Calculated properties

DFT-r2SCAN predicts that As(N) (site 4 of 4) in Al3GaN4 in Cc (1 out of 16) has a substitutional energy of 5.30 eV.

DFT-HSE06 gives Pd substituting for Ta in Ta in Im-3m (1 in 32) (remark: doubtful: it includes the strain energy of another functional's geometry) a substitutional energy of -0.83 eV.

MS1 gives Se substituting for Ru in FeSi-type RuSi in P213 (1 in 16) (remark: doubtful: it includes the strain energy of another functional's geometry) a substitutional energy of 4.35 eV.

DFT (LDA) gives Zn(Si) in NiIrSi in F-43m (1 out of 8) (remark: doubtful: it includes the strain energy of another functional's geometry) a substitutional energy of 3.06 eV.

DFT-r2SCAN predicts that Se(Te) (site 2 of 2) in In4SbTe3 in I4/mmm (1 out of 12) has a substitutional energy of -0.31 eV.

DFT (LDA) predicts that Ag(Pt) (next to 8 Cu and 4 Pt) in Cu6PdPt5 in P2/m (1 out of 10) (remark: doubtful: it includes the strain energy of another functional's geometry) has a substitutional energy of 0.22 eV.

vdW-DF2 predicts that Ga substituting for Al in LaPtNiAl in R3m (1 in 8) (remark: doubtful: it includes the strain energy of another functional's geometry) has a substitutional energy of 0.79 eV.

MACE-MPA-0 (machine-learned potential) gives Ni(Mg) in rock-salt MgSe in Fm-3m (1 out of 27) a substitutional energy of 3.04 eV.

AM05 predicts that P(O) (site 4 of 4) in Al4SnO7 in Pmn21 (1 out of 28) (remark: doubtful: it includes the strain energy of another functional's geometry) has a substitutional energy of 6.99 eV.

DFT-r2SCAN gives Ga(Au) in AuGeAs2 in I-42d (1 out of 8) a substitutional energy of -1.11 eV.

DFT-r2SCAN gives Sn(Sb) (next to 3 Pt) in CuPtBa2Sb2 in P-6m2 (1 out of 8) a substitutional energy of 0.91 eV.

r2SCAN+rVV10 gives P(Sb) (site 2 of 4) in Sb4Te3 in R-3m (1 out of 32) a substitutional energy of 0.88 eV.

SevenNet-l3i5 (machine-learned potential) gives P(O) (site 2 of 5) in monoclinic Lu2O3 (1 out of 18) a substitutional energy of 6.81 eV.

DFT-PBEsol gives Bi substituting for Si in Mg2GeSiN4 in Pmn21 (1 in 4) a substitutional energy of 6.24 eV.

DFT-PBEsol gives Ga substituting for Si in V4SiSb2 in C2/c (1 in 4) a substitutional energy of 1.27 eV.

DFT-HSE06 predicts that S(Te) in BiY2Te in R-3m (1 out of 7) has a substitutional energy of -0.83 eV.

optB88-vdW predicts that Ta(Ti) (site 1 of 3) in Ti5Ge in C2/m (1 out of 30) (remark: doubtful: it includes the strain energy of another functional's geometry) has a substitutional energy of 0.59 eV.

DFT-r2SCAN gives Al(Zn) in Zn2Sr2Sb2O in P63/mmc (1 out of 12) a substitutional energy of 0.24 eV.

DFT (LDA) gives Al(Si) (site 5 of 5) in Sn3Si5C6Ge2 in P1 (1 out of 10) (remark: doubtful: it includes the strain energy of another functional's geometry) a substitutional energy of -1.02 eV.

DFT-r2SCAN predicts that Se(Zn) in chalcopyrite SnZnAs2 in I-42d (1 out of 10) (remark: doubtful) has a substitutional energy of 2.51 eV.

mBEEF gives Mo(Sc) in Sc2SbTe in R-3m (1 out of 14) (remark: doubtful: it includes the strain energy of another functional's geometry) a substitutional energy of 3.79 eV.

BLYP predicts that Bi(Se) in LaSrAsSe in R3m (1 out of 7) (remark: doubtful: it includes the strain energy of another functional's geometry) has a substitutional energy of 3.43 eV.

HSE06+D3(BJ) gives vanadium on the tantalum site in TaZrS2Te2 in P3m1 (1 out of 4) a substitutional energy of -0.88 eV.

r2SCAN+rVV10 predicts that W(As) (3-fold site) in As2Se3 in C2/m (1 out of 12) has a substitutional energy of 1.24 eV.

DFT-HSE06 gives Sc(Zr) in Cu2Au3Zr3 in P-62m (1 out of 9) a substitutional energy of -0.59 eV.

DFT-HSE06 predicts that Pb(Mg) in Al2MgO4 spinel in Fd-3m (1 out of 8) (remark: doubtful: two programs disagree under PBEsol) has a substitutional energy of 6.74 eV.

DFT-r2SCAN predicts that Ba(Sc) in NaCl-type ScS (1 out of 16) (remark: doubtful: it includes the strain energy of another functional's geometry) has a substitutional energy of 1.44 eV.

PET-OMat-S (machine-learned potential) predicts that Bi(Te) (site 1 of 2) in ZrAg2RbCsTe4 in P2 (1 out of 16) has a substitutional energy of 1.95 eV.

PET-OMat-S (machine-learned potential) predicts that Ge(Al) (site 2 of 2) in Al2In4NP5 in Pm (1 out of 4) has a substitutional energy of 1.40 eV.

MACE-MPA-0 (machine-learned potential) gives O(N) in Ca2N in R-3m (1 out of 16) a substitutional energy of -3.67 eV.

SevenNet-0 (machine-learned potential) gives Sn(Pb) (6-fold site) in PbS in P21/m (1 out of 16) a substitutional energy of 0.11 eV.

DFT-PBEsol gives Si(O) (site 1 of 2) in Ni4CaO8 in R-3m (1 out of 16) (remark: doubtful: a label or description may not fit the structure that was computed) a substitutional energy of -4.40 eV.